Computed values

Crystal	Space group	Case	Theory	Remark	Defect formation enthalpy with the Fermi energy at midgap [eV]
Ag1 Ca1 Sb1 Te3	P2$_1$/m, monoclinic	nitrogen-for-tellurium substitution, site 2e at 0.58 0.25 0.34, in the growth that favours it most	r²SCAN+rVV10 with HSE06 band edges	-	2.55
S2 Zr1	P6$_3$mc, hexagonal	hydrogen interstitial defect, in the growth that favours it most	r²SCAN+rVV10 with HSE06 band edges	further charges may be stable	0.74
Cs1 Dy1 S4	P4/nbm, tetragonal	sulfur vacancy, in the growth that favours it most	r²SCAN+rVV10 with HSE06 band edges	-	1.23
Cd1 Mg1 Te2	I-42d, tetragonal	lithium-for-magnesium substitution, in the growth that favours it most	r²SCAN+rVV10 with HSE06 band edges	further charges may be stable	0.20
B3 O9 Rb1 Zn4	P2/c, monoclinic	oxygen vacancy, site 4g at 0.04 0.25 0.89, in the growth that favours it most	r²SCAN with HSE06 band edges	further charges may be stable	1.79
MgAl2Se4	R-3m	Se vacancy, site 6c at 0 0 0.3, in the growth that favours it most	r²SCAN+rVV10 with HSE06 band edges	further charges may be stable	1.14
Ba1 O6 Te2	Cmcm, orthorhombic	oxygen vacancy, site 16h at 0.24 0.11 0.04, in the growth that favours it most	r²SCAN with HSE06 band edges	further charges may be stable	0.86
Cs2O2	Immm	S on O's site, in the growth that favours it most	r²SCAN+rVV10 with HSE06 band edges	further charges may be stable	6.17
CdZn4Te4Se	Imm2	Te vacancy, site 4d at 0 0.1 0.28, in the growth that favours it most	r²SCAN+rVV10 with HSE06 band edges	-	2.06
double perovskite Ba$_2$MgWO$_6$	Fm-3m, cubic	nitrogen-for-oxygen substitution, in the growth that favours it most	r²SCAN with HSE06 band edges	-	1.66
As1 Cu1 Sr1	P6$_3$/mmc, hexagonal	oxygen-for-arsenic substitution, in the growth that favours it most	r²SCAN with HSE06 band edges	-	3.40
zinc blende BeS	-	fluorine-for-sulfur substitution, in the growth that favours it most	r²SCAN with HSE06 band edges	further charges may be stable	1.53